First-principles data

- AlCu (Pm-3m), pressurized to 2 GPa: GGA-PBE unit-cell parameter a 2.976 Å, volumetric mass density 5.705 g/cm3, avg. NN distance rNN 2.577 Å, minimum first-shell coordination distance d_min of Al 2.577 Å, maximum distance from Al to its first-shell neighbors 2.577 Å; vs measured: AlCu (body-centered orthorhombic) at ambient pressure: density = 5.13 g/cm³
- Al2TaNbO8 (C2/m): MACE-MPA-0 (machine-learned potential) atomic volume 10.7 Å^3/atom
- BaGeO3 (Amm2), same cell size and shape as BaSiO3: GGA-PBEsol avg. NN distance rNN 1.935 Å, average distance from the Ge site to its 4 nearest neighbors 1.776 Å
- BN, sheet, +1% biaxial strain in its plane: DFT-LDA (remark: without LO-TO splitting) top zone-centre optical mode 1340 cm-1
- HgZnSSe (R3m), +1.5% biaxial strain parallel to (0001): DFT-LDA atomic volume 23.6 Å^3/atom
- Au4Li (R-3m): GGA-PBE volumetric mass density 15.39 g/cm3, avg. NN distance rNN 2.783 Å, unit-cell parameter a 2.879 Å, lattice parameter c 35.85 Å, average distance from the Li site to its 12 nearest neighbors 2.799 Å
- 1T-HfSe2 (P-3m1): PBE+D3(BJ) atomic volume 24.2 Å^3/atom
- elpasolite Cs2LiYCl6 (Fm-3m): GGA-PBE volumetric mass density 3.192 g/cm3, avg. NN distance rNN 2.869 Å, unit-cell parameter a 10.61 Å, average distance from the Li site to its 6 nearest neighbors 2.660 Å; vs measured: density = 3.31 g/cm³, a = 10.479 Å (elpasolite (cubic K2NaAlF6 type), powder X-ray diffraction)